Calculated properties

otherwise uncovered germanium (001) surface with 2×1 periodicity, reaction GeH3* → GeH2* + H* (decomposition of an adsorbed fragment; the group's H moves to a surface Ge atom that is bonded to its site, and its Ge atom bonds to a surface Ge atom that is bonded to its site) at neighbouring atoms of two dimers in one row (Ge-GeH3 and Ge-H), 2.56 nm² surface cell by transition-state theory on RPBE//r2SCAN+rVV10 (remark: r2SCAN+rVV10 missed its lab check on barriers; a state with two lone dangling bonds may have a lower, spin-polarized form) => lg(k/s⁻¹) at 300 °C 7.3, lg(k/s⁻¹) at 400 °C 8.0, lg(k/s⁻¹) at 500 °C 8.6